Compound & Symmetry & Functional & Density of states within about 0.4 eV of the Fermi level [states/eV per atom] & Largest spin moment on one atom [μB] & Largest orbital moment on one atom, in size [μB] \\
\hline
NdPdSb2 & P4/nmm & PBEsol+SOC & 1.880 & 3.021 & 2.295 \\